DFT results

Formula & Space group & System & Theory & Remark & Surface energy [J/m2] \\
\hline
GdMgPt(10-10) surface & P-62m, no. 189 & - & DFT-r2SCAN & - & 1.19 \\
GdCuSb2(100) surface & P4/nmm, no. 129 & - & DFT-r2SCAN & - & 0.86 \\
LiMg6ScO8(110) surface & Fm-3m, no. 225 & - & DFT-r2SCAN & - & 2.58 \\
CuCrAs2Se6(11-1) surface & C2, no. 5 & - & r²SCAN+rVV10 & perhaps lowered by a distortion & 0.37 \\
LaPtIn(11-20) surface & P-62m, no. 189 & - & DFT-r2SCAN & - & 1.07 \\
Sr4SnN4 & P-1 & (-113) surface & DFT-r2SCAN & - & 0.79 \\
Ru2Ir(010) surface & Cmcm, no. 63 & - & r²SCAN+rVV10 & - & 3.43 \\
CoSn15Te16(01-1) surface & P1, no. 1 & - & r²SCAN+rVV10 & - & 0.42 \\
Ca2Al7(01-18) surface & R-3m, no. 166 & - & DFT-r2SCAN & - & 0.92 \\
RhHf7O16 & P1 & (010) surface & DFT-r2SCAN & - & 1.29 \\
Au2InGaO4(01-11) surface & P-3m1, no. 164 & - & DFT-r2SCAN & - & 0.94 \\
Y2GeAs & Cmcm & (010) surface & DFT-r2SCAN & - & 0.85 \\